Computed values

[r2SCAN meta-GGA] Y3Cu4As4O2 (space group I4/mmm): formation energy per atom = -1.44 eV atom⁻¹
[r2SCAN meta-GGA] Sc3Fe7Cu2 (space group R-3m): atomic volume = 14.3 A^3/atom
[r2SCAN meta-GGA] KZn4(PO4)3 (space group Pccn): average QTAIM charge of K = 0.89 e, average QTAIM charge of Zn = 1.40 e, average QTAIM charge of P = 3.88 e, average QTAIM charge of O = -1.51 e
[r2SCAN meta-GGA] YMgAu4Ga2 (space group #166): stiffness matrix element C11 = 157 GPa, stiffness matrix element C12 = 87.1 GPa, stiffness matrix element C13 = 78.9 GPa, stiffness matrix element C33 = 99.9 GPa, stiffness matrix element C44 = 22.9 GPa, stiffness matrix element C14 = -14.1 GPa